Within DFT (PBEsol), orthorhombic CoNiSi2 [Pmc2_1] is found to have a DOS within ~0.2 eV of E_F of 0.337 states/eV per atom.
zincblende CaAs was studied in DFT (r2SCAN), where its DOS within ~0.2 eV of E_F equals 3.762 states/eV per atom, its ⟨v_F⟩ equals 0.765 10⁵ m/s and its ΔE (vs. P-62m phase) equals 905.0 meV atom⁻¹.
Within DFT-LDA, rhombohedral RuCu3Al3 [R3m] is found to have a DOS within ~0.2 eV of E_F of 0.509 states/eV per atom.
Within WC, tetragonal Ta2Rh3 [I4/mmm] is found to have a DOS within ~0.2 eV of E_F of 0.644 states/eV per atom.
tetragonal ordered EuS0.5Te0.5 [P4/mmm] was studied in DFT-LDA, where its DOS within ~0.2 eV of E_F equals 1.985 states/eV per atom, its ⟨v_F⟩ equals 0.601 10⁵ m/s, its spin polarization near the Fermi level equals 94.16 % and its highest spin magnetic moment among all atomic sites equals 6.749 Bohr magnetons.
Within DFT (PBEsol), rhombohedral PdPt2Sb2 [R-3m] is found to have a DOS within ~0.2 eV of E_F of 0.366 states/eV per atom, an arithmetic mean of the Voigt and Reuss shear moduli of 30.47 GPa, a Young's modulus E in the Hill approximation of 85.42 GPa, an elastic stiffness constant C11 of 175.3 GPa, an elastic stiffness constant C12 of 141.9 GPa and an elastic stiffness constant C13 of 111.5 GPa.
trigonal CrSeS [P3m1] (on the lattice of VSeS) was studied in SCAN+rVV10, where its DOS within ~0.2 eV of E_F equals 0.452 states/eV per atom, its ⟨v_F⟩ equals 3.990 10⁵ m/s, its spin polarization near the Fermi level equals 65.59 % and its highest spin magnetic moment among all atomic sites equals 2.705 Bohr magnetons.
Within MS0, MgPt2Al [P4/mmm] (+0.5% uniaxial strain along [001]) is found to have a DOS within ~0.2 eV of E_F of 0.238 states/eV per atom, a ⟨v_F⟩ of 8.697 10⁵ m/s, a strain energy per atom of 0.211 meV atom⁻¹ and a uniaxial stress σ (positive in tension) of 0.762 GPa.
Within N12, monoclinic Li7Ni3 [C2/m] is found to have a DOS within ~0.2 eV of E_F of 0.513 states/eV per atom.
rhombohedral AsP3 [R3m] (-2.25% biaxial strain in the (0001) plane) was studied in DFT-LDA, where its DOS within ~0.2 eV of E_F equals 0.141 states/eV per atom.
rhombohedral Ag6Cu [R-3] was studied in hybrid DFT (HSE06), where its DOS within ~0.2 eV of E_F equals 0.239 states/eV per atom, its arithmetic mean of the Voigt and Reuss shear moduli equals 19.34 GPa, its Young's modulus E in the Hill approximation equals 54.19 GPa, its elastic stiffness constant C11 equals 133.8 GPa, its elastic stiffness constant C12 equals 76.51 GPa and its elastic stiffness constant C13 equals 63.30 GPa.
Ti2InAl [P4/mmm] (+0.8% biaxial strain in the (100) plane) was studied in vdW-DF3-opt2, where its DOS within ~0.2 eV of E_F equals 0.833 states/eV per atom and its ⟨v_F⟩ equals 3.109 10⁵ m/s.
tetragonal zirconium monosulfide [P4/nmm] (+2% uniaxial strain along [100]) was studied in LAK, where its DOS within ~0.2 eV of E_F equals 0.619 states/eV per atom and its ⟨v_F⟩ equals 4.757 10⁵ m/s.
Within optB88-vdW, orthorhombic Ti3Mo5 [Cmmm] is found to have a DOS within ~0.2 eV of E_F of 1.322 states/eV per atom.
In5NAs3Sb [R3m] was studied in DFT (PBEsol), where its DOS within ~0.2 eV of E_F equals 0.101 states/eV per atom.
orthorhombic TaMo2BC [Pmc2_1] was studied in DFT (PBEsol), where its DOS within ~0.2 eV of E_F equals 0.519 states/eV per atom, its arithmetic mean of the Voigt and Reuss shear moduli equals 122.3 GPa, its Young's modulus E in the Hill approximation equals 323.2 GPa, its ν (Hill average) equals 0.321, its speed of sound (longitudinal, polycrystalline) equals 6.359 km s⁻¹ and its S-wave velocity of the polycrystalline material equals 3.263 km s⁻¹.